DFT results

1. wurtzite AlN containing 33.3 at.% yttrium relative to total cations, (0001) thin film, in-plane biaxial strain -1%, one Al32Y16N48 quasirandom supercell, homogeneous ferroelectric switching along the path through the planar h-BN-like configuration: DFT-LDA Ps = ΔP/2 along the c axis 112.0 μC/cm²
2. polar o-phase of Hf0.5Zr0.5O2 (Pca2₁), (101) epitaxial film, biaxial strain of -2%, alloy modelled by one Hf16Zr16O64 SQS, spatially uniform switching via a tetragonal structure: r2SCAN+rVV10 (remark: not checked against measurements) Ps = ΔP/2 along the c axis 58.3 μC/cm², Ps (⊥ film plane) 42.8 μC/cm²